Simulation summary

Within PBEsol, an ultrathin sheet of Ti₂Sn₂S₇Se (ε = +3.2% along the shortest lattice translation, zero transverse strain) is found to have a work function Φ of 6.1 eV.
HfTiO4 (P-4m2) was studied in PET-OMat-S (machine-learned potential), where its cell volume per atom equals 11 A^3/atom.
CdZn5S6 (P3m1) was studied in PBE, where its formation energy per atom equals -0.8 eV/atom.
NaSb (sodium antimonide) (P4/mmm) (biaxial ε_∥ = -1%, (001) plane) was studied in PBEsol, where its (001) out-of-plane strain equals 0.386 %.
Within HSEsol, HfZr2TiS8 (Amm2) is found to have a calculated energy band gap of 1.7 eV.
Within r2SCAN, Ge2SeTe (Cm) (+2% biaxial strain in the (010) plane) is found to have a directionally averaged hole effective mass (harmonic mean) of 0.248 m_e, an energy relative to the unstrained structure of 3.790 meV/atom and an average of the two in-plane principal stresses (tension taken as positive) of 1.244 GPa.
Within r2SCAN, WVN₂ (tungsten vanadium nitride) (P3̄m1) (remark: doubtful: it includes the strain energy of another functional's geometry) is found to have a formation energy per atom of -0.8 eV/atom.
MgAl₂HfO₆ (magnesium aluminum hafnium oxide) (Imm2) was studied in HSE06@PBE, where its calculated minimum direct energy gap equals 5.717 eV.
mercury(II) sulfide (P6₃mc) (+2.25% (0001) biaxial strain, out-of-plane dimension fixed) was studied in Stillinger-Weber (force field), where its energy relative to the unstrained structure equals 11.99 meV/atom and its average of the two in-plane principal stresses (tension taken as positive) equals 3.267 GPa.
Within PBEsol, TiSi₂O₆ (C222) (-2.25% (100) biaxial strain, out-of-plane dimension fixed) (remark: doubtful) is found to have an energy relative to the unstrained structure of 12.91 meV/atom.
Within MACE-MPA-0 (machine-learned potential), ordered Mg₀.₅Zn₀.₅O (Ima2) (uniaxially strained by +2.25% along [010], zero transverse strain) is found to have an energy relative to the unstrained structure of 3.676 meV/atom and a uniaxial stress (+ tensile, − compressive) of 4.176 GPa.
CsPbIClBr (Pmmm) (shear strain of +1.5% between the [010] and [100] directions) was studied in PBEsol, where its directionally averaged hole effective mass (harmonic mean) equals 0.140 m_e, its energy relative to the unstrained structure equals 0.180 meV/atom and its τ equals 0.092 GPa.
ordered Sn₀.₂₅Si₀.₇₅ (P4̄m2) (shear strain of +2.4% between the [001] and [100] directions) was studied in HSE06@PBE, where its calculated minimum direct energy gap equals 0.981 eV.
Ag₄FCl₃ (P4/mmm) (biaxial ε_∥ = +0.5%, (110) plane) was studied in PBEsol, where its CBM effective mass equals 0.28 m_e.
Within PBEsol, La2ScAlO6 (P-6m2) is found to have a cell volume per atom of 14 A^3/atom.
Cs₂AgTaS₄ (cesium silver tantalum sulfide) (Fddd) (-1.5% uniaxial deformation along [100]) was studied in PET-OMAD-S (machine-learned potential), where its energy relative to the unstrained structure equals 1.326 meV/atom and its uniaxial stress (+ tensile, − compressive) equals -0.914 GPa.
An ultrathin sheet of W₂MoS₄Se₂ (+4% equibiaxial in-plane strain) was studied in MS2 (remark: doubtful), where its IP equals 5.8 eV.
Within PBE, TaTiCN (R3m) is found to have an average DOS within approximately ±0.2 eV of the Fermi level of 0.327 states/eV per atom and an avg. Fermi velocity v_F of 6.776 10⁵ m/s.
Within PBEsol, MoGeSi (I4mm) (-0.75% uniaxial deformation along [001]) is found to have an average DOS within approximately ±0.2 eV of the Fermi level of 0.113 states/eV per atom, an energy relative to the unstrained structure of 1.034 meV/atom and a uniaxial stress (+ tensile, − compressive) of -3.086 GPa.
Within LDA, Ge₂CO₂ (I4̄m2) (-2.4% (001) biaxial strain, out-of-plane dimension fixed) is found to have an energy relative to the unstrained structure of 15.99 meV/atom and an average of the two in-plane principal stresses (tension taken as positive) of -9.918 GPa.
In3GaTe2Se2 (P3m1) was studied in PBE+D3(BJ) (remark: without LO-TO splitting), where its maximum zone-center phonon frequency (no LO-TO splitting) equals 245 cm⁻¹.
Within PBE, ordered In₀.₅Al₀.₅N (P3m1) (biaxial ε_∥ = +1%, (112̄0) plane) is found to have a cell volume per atom of 14 A^3/atom.
KCdI₃ (potassium cadmium iodide) (Pm3̄m) was studied in CHGNet 0.3.0 (machine-learned potential), where its cell volume per atom equals 43 A^3/atom.
An ultrathin sheet of molybdenum(IV) selenide was studied in WC, where its calculated minimum direct energy gap equals 1.588 eV.